Simulation summary

* gaseous AuCl(NH3), name: amminechlorogold: ωB97M-V//ωB97X-D3(BJ) proportion of Au 6s character in the extra electron's orbital at the fragmented anion geometry 67 %, proportion of Cl 3p character in the extra electron's orbital at the fragmented anion geometry 17 %, proportion of Au 5d character in the extra electron's orbital at the fragmented anion geometry 4 %, proportion of the fragmented anion's extra-electron orbital not accounted for by shells occupied in the isolated atoms 10 %, √⟨r²⟩ for the orbital holding the added electron in the fragmented anion 2.1 Å